{"compound": "PdMn3F8", "space_group": "R-3", "method": "r2SCAN+U", "highest magnetic moment on any atom [μB]": 4.26, "μ_0M_s [T]": 1.04, "lowest energy among non-FM spin configurations, referenced to FM [meV per magnetic atom]": -44}
{"compound": "V4O8PF", "space_group": "P4/n", "method": "r2SCAN+U", "remark": "not an altermagnet", "maximum spin polarization of the current over all directions [%]": 0.00, "maximum altermagnetic splitting ΔE_max [eV]": 0.00, "mean altermagnetic band splitting [eV]": 0.000}
{"compound": "Sn2Ru4TaLu", "space_group": "I4_1/amd", "system": "(101) face", "method": "DFT-r2SCAN", "surface energy σ [J/m^2]": 2.21}
{"compound": "V3LiSe4", "space_group": "P-43m", "system": "(110) face", "method": "DFT-r2SCAN", "surface energy σ [J/m^2]": 0.42}
{"compound": "Hf2PbSrO6", "space_group": "Pmn2_1", "method": "DFT-HSE06", "calculated bandgap energy [eV]": 4.57}
{"compound": "Nb4B", "space_group": "Cmcm", "method": "DFT-r2SCAN", "net magnetization [μB per atom]": 0.00}
{"compound": "CoIr2S5", "space_group": "C2/c", "method": "HSE06+D3", "average volume per atom [A^3/atom]": 15.6}
{"compound": "Zr3O", "space_group": "P6222", "method": "DFT-PBEsol", "K0 [GPa]": 140}